Simulation summary

At the r2SCAN meta-GGA level, SrY₂PdO₆ (strontium yttrium palladium oxide) (space group P2₁/c) shows a first-order pressure coefficient of the electronic gap of 11.5 meV/GPa, a computed volume deformation potential of the band gap aV of -1.27 eV, a computed dE_g^dir/d ln V of -2.44 eV and a bulk modulus −V(∂P/∂V) of 110 GPa. At the r2SCAN meta-GGA level, Hf2NiSb (space group P21/m) shows a DOS at EF of 0.68 per eV per atom. According to r2SCAN+rVV10, Ba₆RhTe₂I₃ (space group C2/m) has an occupation n_5p per Ba atom of 6.0, a Ba 5p-band center vs. EF (occupied states) of -14.83 eV, an occupation n_4d per Rh atom of 9.1, a Rh 4d-band center vs. EF (occupied states) of -2.18 eV, an occupation n_5s per Te atom of 1.9 and a Te 5s-band center vs. EF (occupied states) of -11.76 eV. At the r2SCAN meta-GGA level, the Ta-Pt compound TaPt (space group P4/mmm) shows an E_form of -0.69 eV atom⁻¹.